Simulation summary

When the Al-Y pair (Al_Hf–Y_Hf) in ferroelectric orthorhombic HfO2 (charge -1, spin 1/2, about C1 symmetry, nucleus: Hf with 7 O at 2.02 to 2.29 Å, 2.29 Å from the atom with the most spin) is calculated with HSE (remark: this charge is never the stable one; the electron may be partly the host's own; the isotropic part lacks core polarization), the ¹⁷⁷Hf HFC principal value Aii (lowest in magnitude) is -9.32 MHz, the hafnium-177 hyperfine interaction tensor eigenvalue with the middle absolute value is -9.38 MHz and the ¹⁷⁷Hf A-tensor eigenvalue of largest magnitude is -10.2 MHz.
When the Al-F pair (Al_Zr–F_O) in ordered Hf0.5Zr0.5O2 in Pc (polar orthorhombic phase, Hf and Zr in alternate (001) planes, charge -1, spin 1/2, on the O site with 1 Hf and 2 Zr at a mean 2.11 Å, about C1 symmetry, nucleus: Hf with 7 O at 2.06 to 2.28 Å, 3.57 Å from the atom with the most spin) is calculated with HSE (remark: hardly checked against measurements for such a metal; the isotropic part lacks core polarization), the ¹⁷⁷Hf HFC principal value Aii (lowest in magnitude) is 8.65 MHz, the hafnium-177 hyperfine interaction tensor eigenvalue with the middle absolute value is 9.19 MHz and the ¹⁷⁷Hf A-tensor eigenvalue of largest magnitude is 10.1 MHz.
When the P-vacancy pair (P_Si–v_Hf) in hafnon (HfO4Si) (charge 0, spin 1/2, about C1 symmetry, nucleus: Hf with 8 O at 2.10 to 2.27 Å, 4.55 Å from the atom with the most spin) is calculated with HSE (remark: this charge is never the stable one; the isotropic part lacks core polarization), the ¹⁷⁷Hf HFC principal value Aii (lowest in magnitude) is -1.33 MHz, the hafnium-177 hyperfine interaction tensor eigenvalue with the middle absolute value is -1.39 MHz and the ¹⁷⁷Hf A-tensor eigenvalue of largest magnitude is -1.51 MHz.